1. Bi3PtBa (Pmn21, no. 31): r²SCAN+rVV10 formation energy per atom -0.56 eV/atom
2. InRhRu2Sc4 (R-3m, no. 166): DFT (r2SCAN) formation energy per atom -0.69 eV/atom
3. Ga8Yb3 (Immm, no. 71): DFT (r2SCAN) formation energy per atom -0.55 eV/atom
4. Y3Zn9Ge2 (Immm): DFT (r2SCAN) formation energy per atom -0.40 eV/atom
5. Sc8CP3Se3 (R-3m, no. 166): DFT (r2SCAN) formation energy per atom -1.55 eV/atom
6. Sc6CP2 (P21/c, no. 14): DFT (r2SCAN) formation energy per atom -0.99 eV/atom
7. ordered Rb1.5Na0.5PdAs (Pm, no. 6): r²SCAN+rVV10 formation energy per atom -0.42 eV/atom
8. ThCr2Si2-type Ir2NdSi2: DFT (r2SCAN) formation energy per atom -1.14 eV/atom
9. Mn4ZnS8 (R-3m, no. 166): DFT (r2SCAN) formation energy per atom -0.80 eV/atom
10. ordered Mg1.5Zn0.5IrSi (P3m1, no. 156): DFT (r2SCAN) formation energy per atom -0.61 eV/atom
11. K4NaCuO2S (P4/mmm): r²SCAN+rVV10 formation energy per atom -1.21 eV/atom
12. Ag2Br3 (C2/m, no. 12): r²SCAN+rVV10 formation energy per atom -0.37 eV/atom
13. RhRb2O4 (C2/m, no. 12): DFT (r2SCAN) formation energy per atom -1.08 eV/atom
14. VZnCs2S4 (Fddd, no. 70): r²SCAN+rVV10 formation energy per atom -1.28 eV/atom
15. CuZrMg14 (Amm2, no. 38): DFT (r2SCAN) formation energy per atom 0.04 eV/atom
16. β-TeI: r²SCAN+rVV10 formation energy per atom -0.09 eV/atom; vs observed: TeI (α, P-1): formation enthalpy = -7.91 kJ/mol (298.15 K, e.m.f.)
17. Au2PtCa5 (Pbam, no. 55): DFT (r2SCAN) formation energy per atom -0.75 eV/atom
18. YbFrSe2 (R-3m, no. 166): r²SCAN+rVV10 formation energy per atom -1.77 eV/atom
19. ordered Hf0.5Ti0.5AsTe (Imm2, no. 44): DFT (r2SCAN) formation energy per atom -0.82 eV/atom
20. AlBiSr2O6 (Fm-3m, no. 225): DFT (r2SCAN) formation energy per atom -2.47 eV/atom
21. C6H2CaO4S (Pbcm, no. 57): r²SCAN+rVV10 formation energy per atom -0.94 eV/atom
22. ScFeF5 (P21/c, no. 14): r²SCAN+U formation energy per atom -3.47 eV/atom
23. Rb4O2Br3 (C2/c, no. 15): r²SCAN+rVV10 formation energy per atom -1.61 eV/atom
24. InMg2N (Cmcm, no. 63): DFT (r2SCAN) formation energy per atom -0.56 eV/atom
25. ZnCr2O(PO4)2 (Pnma): r²SCAN+U formation energy per atom -2.34 eV/atom
26. Ca2Y2Pd3 (R-3m): DFT (r2SCAN) formation energy per atom -0.70 eV/atom
27. CrMo3Hf2 (R-3m, no. 166): DFT (r2SCAN) formation energy per atom -0.09 eV/atom
28. HfRhBa2O6 (Fm-3m, no. 225): DFT (r2SCAN) formation energy per atom -2.75 eV/atom
29. Ta3Mo2Rh (Cmmm): DFT (r2SCAN) formation energy per atom -0.35 eV/atom
30. Cu6NaSe4 (R-3m, no. 166): DFT (r2SCAN) formation energy per atom -0.30 eV/atom
31. TaRu3Ga2 (P4/mmm): DFT (r2SCAN) formation energy per atom -0.50 eV/atom
32. Y8SiTe4S3 (R-3m, no. 166): r²SCAN+rVV10 formation energy per atom -1.81 eV/atom